post-reaction complex of the ligand exchange PtCl2(CO)2 + AlH(CH3)2 → PtHCl(CO)2 + Al(CH3)2Cl in the gas phase, singlet | ωB97X-D3(BJ) | Al-Cl internuclear distance for the bond formed in going from reactants to products: 2.19 angstrom | Mayer bond order (MBO) of the Al–Cl bond created during the reaction: 0.88
bare W(110), surface W atom (bonded to 2 H and 10 W, and to 2 C of the adsorbate; 0.2 Å above the adsorbate-free surface's top heavy atom) beside intact adsorbed (2,4-dimethylpentadienyl)(ethylcyclopentadienyl)ruthenium, coverage 0.88 per nm² | RPBE ΔSCF on r2SCAN+rVV10 geometries (remark: its lab check passed, but had no case like this; partly dissociated, with a bond stretched by over 18%) | W 4f7/2 BE (vs. E_F, one-point calibration to experiment): 31.61 eV | tungsten 4f7/2 core-electron binding energy shift (ΔCEBE) from the same level in the substrate: 0.22 eV
Zn and Hf co-doped wurtzite Al0.67Sc0.33N (8.33% and 8.33% of cation sites, respectively), stress-free, one quasi-random Al24Sc16Hf4Zn4N48 cell | HSE06 | stiffened longitudinal acoustic velocity along c: 7.32 km s⁻¹
WC (space group P-6m2), free-standing 4.12 nm thick (0001) film, 29 atomic layers, both faces W-terminated | RPBE on rescaled r2SCAN geometries (remark: this method missed its lab check on elements' work functions) | work function: 4.86 eV
hexagonal La2O3 (space group P-3m1, no. 164), Y substituting for La, in its lowest form at each charge | HSE06 (remark: not checked against measurements) | formation energy change ΔE_form of the defect in charge state 0 for a -1.5% hydrostatic change in cell volume: -79 meV | formation energy change ΔE_form of the defect in charge state 0 for a +1.5% hydrostatic change in cell volume: 75 meV | change in defect formation energy at -2% biaxial strain in the (001) plane for charge state 0: -163 meV | change in defect formation energy at +2% biaxial strain in the (001) plane for charge state 0: 126 meV | strain-induced shift in formation energy for the lowest-energy defect orientation, uniaxial stress along [100], -1% strain, q = 0: -18 meV | strain-induced shift in formation energy for the lowest-energy defect orientation, uniaxial stress along [100], +1% strain, q = 0: 9 meV
dissociative electron ionisation of an isolated CH3CF=CH2 molecule into H⁺, neutral CH2CFCH2 and 2 outgoing electrons, parent molecule: 2-fluoropropene | CCSD(T)//ωB97X-D3(BJ) | 0 K thermochemical threshold energy: 17.40 eV
gas-phase ion-pair formation e⁻ + 4-FC6H4NH2 → C6H4F⁺ (SMILES Fc1cc[c]cc1) + NH2⁻ + e⁻, parent molecule: 4-fluoroaniline | B2GP-PLYP-D3(BJ)//ωB97X-D3(BJ) (remark: not checked against measurements) | 0 K thermochemical threshold energy: 12.28 eV
single Ti atom on free-standing graphene with a four-atom hole made by removing one C and the three atoms bonded to it, whose 6 rim atoms each carry one H | r2SCAN+rVV10 (remark: not checked against measurements; leaving the opening costs more) | barrier to cross the sheet from its landing position: 0.09 eV | trans-sheet penetration energy barrier measured from the deepest adsorption or binding site: 0.19 eV
monoclinic InGaZnO4 (space group P2/m, no. 10), Pt substituting for Ga, with its cations ordered, net spin 0 μB at charge +1 and 1 μB at charge 0 | HISS (remark: a lower electronic state was found; such values missed their lab check) | photon energy of vertical emission on electron capture at charge +1, if radiative: 1.08 eV | vertical optical transition energy for electron ionization at q = 0: 3.58 eV | vertical emission energy for recombination of a valence band hole with the defect in charge state 0: 0.46 eV | vertical excitation energy from the VBM to the defect level, initial charge state +1: 2.96 eV
pristine (001) facet of C54-type TiSi2, surface Ti atom (bonded to 8 Si; 0.1 Å below the surface's top heavy atom; one of 8 alike) | PBEsol ΔSCF on r2SCAN+rVV10 geometries (remark: its lab check passed, but had no case like this; the thin slab distorts; the surface is metastable, as it has a lower form) | titanium 2p3/2 core-electron binding energy shift (ΔCEBE) from the same level in the substrate: 0.36 eV
NaZn4Sb3 (space group P63/mmc), r2SCAN structure | LAK (remark: its Fermi surface is small, so slight doping could change this greatly; it has a gap, or nearly one, in some functional, so may be no metal) | mean Fermi velocity v_F: 4.31 ×10⁵ m/s
amorphous Ga2O3, Ga atom (neighbours O at 1.86, 1.86, 1.97 and 2.01 Å; nearest metal Ga at 2.66 Å; 1.8 Å from the defect) at an O vacancy holding one H (charge 0; as H on metal; the missing O was bonded to 3 Ga; nearest metals Ga at 1.2 Å, Ga at 1.8 Å, Ga at 2.5 Å, Ga at 3.1 Å and Ga at 3.2 Å) | r²SCAN (remark: not checked against measurements; a learned potential made the glass; this method's Ga and In couplings were 30 to 70% too small in two measured radicals; the isotropic part lacks core polarization; this form is never the stable one in HSE06) | Ga-69 isotropic HFCC: 398 MHz | ⁶⁹Ga principal hyperfine coupling (smallest in magnitude): 366 MHz | intermediate-magnitude principal value of the ⁶⁹Ga hyperfine tensor: 373 MHz | principal ⁶⁹Ga hyperfine coupling constant of largest magnitude: 455 MHz
homogeneous gas-phase protolytic reaction between WOF4 and HCl producing WOClF3 and HF | r2SCAN-D4//ωB97X-D3(BJ) (remark: the same calculation in ωB97M-V missed its lab check on activation energies) | activation enthalpy at 298 K relative to the separated reactants on the singlet surface: 35.9 kJ/mol
bulk InAs (F-43m) in which 3.12% of the indium sites are occupied by cadmium (impurity density 5.6×10²⁰ cm⁻³), periodic array of neutral dopants, at the undoped r2SCAN+rVV10 lattice, no spin-orbit coupling | HSE06 on r2SCAN geometries (remark: not checked against measurements) | host-core-aligned shift of the valence band maximum (VBM) with doping: 0.083 eV | band-unfolding weight of the VBM state: 98 % | Cd character of the VBM: 1.7 % | host-core-aligned shift of the conduction band minimum (CBM) with doping: 0.069 eV | band-unfolding weight of the CBM state: 99 % | Cd contribution to the conduction band minimum: 1.1 %
bixbyite In2O3 (space group Ia-3), N on O's site next to N on O's site, in its lowest form at each charge | HSE06 (remark: the supercell may bias an open shell's anisotropy; a charge isn't stable at this strain; not checked against measurements) | formation energy relative to the unstrained crystal at +1.5% hydrostatic volume strain, charge +1, Fermi energy at the valence band edge: -63 meV | ΔE_f at +2% biaxial strain in the (001) plane, lowest-energy defect orientation, q = +1, E_F = E_VBM: -194 meV
the aqueous cleavage of the Ga-O bond of Ga(OH)2(H2O)-OSn(OH)3 (a cluster model of an oxide of In, Ga, Zn or Sn, such as IGZO or ITO) by HF2⁻, 3 further explicit waters, etchant at 1 mol/L, a path on which the metal first binds the new group | PBE0-D3(BJ)/SMD//B3LYP-D4 (remark: this method missed its lab check; the change with temperature is unreliable; the metal has fewer neighbors than in many solids, so may react far more easily than its film; the metal may hold too few waters; ωB97M-V's barriers on metals are below measured ones; forms with a further bridge, which can be much lower, were left out) | common logarithm of the transition-state theory (TST) rate per bond per second in 1 molar etchant at 80 °C: 10.3